Calculated properties

bare RuAl(110), surface Ru atom (bonded to 6 Al and 4 Ru, and to Cl of the adsorbate; level with the adsorbate-free surface's top heavy atom; one of 3 alike) beside reacted WCl5 (split into Cl3W (on Al and Ru) and 2 × Cl (on Al and Ru)), coverage 1.00 per nm² by r2SCAN ΔSCF on r2SCAN+rVV10 geometries (remark: its lab check passed, but had no case like this; other products may be lower) -> core-level Ru 3d5/2 binding-energy shift (relative to the substrate's own line) -0.02 eV, initial-state part of the Ru 3d5/2 shift (relative to the substrate's own line) 0.08 eV, final-state (screening) part of the Ru 3d5/2 shift (relative to the substrate's own line) -0.10 eV